Computed values

Co₂AgCu in #166, up-up-down-down antiferromagnetic order by DFT (PBEsol) => mean distance to the nearest neighbour 2.520 Å
TiNbGa₂As₂ in #99, at the lattice parameters of TiNbSi₂As₂ by r2SCAN meta-GGA => mean distance to the nearest neighbour 2.546 Å, mean distance from the Ga site to its 8 nearest neighbours 2.619 Å
auricupride (AuCu₃), [001]–[110] shear strain: +3.6% by r2SCAN meta-GGA => mean distance to the nearest neighbour 2.609 Å, shortest distance from Cu to its first shell of neighbours 2.609 Å, longest distance from Cu to its first shell of neighbours 2.676 Å
Pb₂Cd₂SeTe₃ in #139, at the lattice parameters of Sn₂Cd₂SeTe₃ by r2SCAN meta-GGA => mean distance to the nearest neighbour 3.010 Å, mean distance from the Pb site to its 6 nearest neighbours 3.066 Å
AgCuHgGeS₄ in #82, uniaxial strain ∥ [100]: -3%, transverse dimensions constant by HSE06 hybrid DFT => mean distance to the nearest neighbour 2.309 Å, shortest distance from S to its first shell of neighbours 2.221 Å, longest distance from S to its first shell of neighbours 2.556 Å
IrAg2CuAl4 in P3m1, +1.5% biaxial strain in the (0001) plane, other dimensions held by r2SCAN meta-GGA => mean distance to the nearest neighbour 2.570 Å, shortest distance from Cu to its first shell of neighbours 2.476 Å, longest distance from Cu to its first shell of neighbours 2.922 Å
Ti3VSiC2 in Cmcm, on the lattice of HfTi3SiC2 by r2SCAN meta-GGA => mean distance to the nearest neighbour 2.202 Å, mean distance from the V site to its 2 nearest neighbours 2.147 Å
Sb4S3 in R-3m, +2% biaxial strain in the (0001) plane, other dimensions held by r2SCAN+rVV10 => mean distance to the nearest neighbour 2.792 Å, shortest distance from S to its first shell of neighbours 2.723 Å, longest distance from S to its first shell of neighbours 2.921 Å